Σ37 (610)[001] symmetric tilt grain boundary in bcc W | r2SCAN (remark: this method missed its lab check) | grain boundary energy 2.403 J/m² | excess volume per area 0.24 Å